formula, space group, case, theory, remark, result
AgNiF4, P21/c, spins up-down-up-down, HSE06, -, highest spin moment of any atom 1.719 μB
Co2 O4 Pd1 Si1, "Fmm2, No. 42", -, PBEsol, -, highest spin moment of any atom 2.261 μB
Ga4 Mn1 O8 Zn1, "F-43m, No. 216", +2% (111) biaxial strain, PBEsol, -, highest spin moment of any atom 4.371 μB; strain energy 8.307 meV/atom; mean in-plane stress σ_∥ (positive = tensile) 6.404 GPa
Ce2LiCuO2S2, P21/m, -, PBEsol, -, highest spin moment of any atom 0.893 μB
Ba1 O4 Ru1, "I4_1/amd, No. 141", lattice parameters set to CaRuO4 values, r2SCAN, -, highest spin moment of any atom 1.053 μB; median optical transition energy 6.106 eV
C10H24N2NiO6, "C2, No. 5", under 1 GPa pressure, HISS, -, highest spin moment of any atom 1.762 μB
KErO2, R-3m, "+1.6% uniaxial strain along [0001], other dimensions held", r2SCAN, -, highest spin moment of any atom 2.923 μB
Np1 O5 S1, -, "two-dimensional structure, +3.6% in-plane biaxial strain", PBEsol, -, highest spin moment of any atom 0.771 μB; strain energy 10.54 meV/atom; average in-plane stress (tensile positive) 1.578 N/m
Cs1 Ni1 O2, "Cmcm, No. 63", ferromagnetic configuration, MS1, -, highest spin moment of any atom 0.618 μB
Cr1 Mn4 Nb5, "P4/mmm, No. 123", -4.5% (001) biaxial strain, HSE06, "doubtful: a missing or small moment may come from starting with too little spin, or none", highest spin moment of any atom 0.004 μB
Np2 Rh2 Sn1, "P4/mbm, No. 127", -, optPBE-vdW, -, highest spin moment of any atom 3.475 μB
Nb1 O8 Ti2 V1, "P2/m, No. 10", +1% (001) biaxial strain, HSE06, -, highest spin moment of any atom 1.819 μB